| Crystal | System | Theory | Remark | Result |
|---|---|---|---|---|
| bare W(110) | reaction [C5H7O2]* + Mo(NMe2)4 → NMe2* + [C5H7O2]Mo(NMe2)3* (Mo(NMe2)4 = tetrakis(dimethylamido)molybdenum) at a full inhibitor layer of acetylacetone (enol) (bound by Hacac → C5H7O2* + ½ H2; 2.7 per nm²), 1.48 nm² cell | r²SCAN+rVV10 | not checked against measurements; from a constrained structure, not a true saddle | transition-state energy (relative to the separated reactants) 3.61 eV; activation barrier (from the adsorbed state) 4.34 eV |
| amorphous indium gallium zinc oxide with an atomic ratio of In:Ga:Zn = 4:2:3 | O atom (neighbours Zn at 2.04 Å (which has 4 O), In at 2.17 Å (5 O), In at 2.24 Å (5 O), In at 2.26 Å (5 O); 2.33 Å from the defect) at interstitial H (charge 0; as H on metal; nearest metals In at 2.0 Å, In at 2.2 Å, Ga at 2.3 Å, In at 2.5 Å and In at 3.3 Å) | r²SCAN | a learned potential made the glass; this form is never the stable one in HSE06 | net s spin on the atom (in its PAW sphere) 0.004 electrons; net p spin on the atom (in its PAW sphere) 0.091 electrons |